First-principles data

* Al$_{2}$Cu$_{3}$Co in R$\bar{3}$m, Pt dopant on a Cu site (8-fold site), 8.33% Pt substitution: PBE density of states within about 0.4 eV of the Fermi energy 0.735 states/eV per atom, spin polarisation near the Fermi level -31.96 %, net spin magnetic moment per cell 3.853 μ_B, largest atomic spin magnetic moment 0.911 μ_B